Simulation summary

The etch step (*Ge)GeCl3 + F(g) → *Ge• + GeCl3F(g) (F• breaking the last Ge-Ge back bond; once the site has reacted with 2 Cl2) on Ge(100)-(2×1) slab fully Cl-capped at the dimers, one Cl per dimer atom (1.28 nm² cell) was studied in r2SCAN+rVV10 (remark: this method missed its lab check on barriers; includes the strain of a crowded layer; no saddle was found; semilocal DFT tends to lower or remove radicals' barriers), where its activation energy from the initial state equals 0.00 eV and its overall barrier including desorption (largest rise from any state to a later one) equals 0.33 eV. The reaction O-Y(MeCp)2* + H2O → O-Y(MeCp)(OH)* + MeCpH (co-reactant's ligand exchange; following O-H* + Y(MeCp)3 → O-Y(MeCp)2* + MeCpH; the grafted Y is bonded to one O and one OH of the surface) on hydroxylated α-cristobalite SiO2(101) (single silanols, 4.9 OH/nm²) (1.63 nm² cell) was studied in rev-vdW-DF2//r2SCAN+rVV10 (remark: r2SCAN+rVV10 missed its lab check on barriers), where its forward barrier from the adsorbed state equals 0.74 eV, its transition-state energy relative to the separated reactants equals -0.18 eV and its Ea,rev (from adsorbed products) equals 0.28 eV.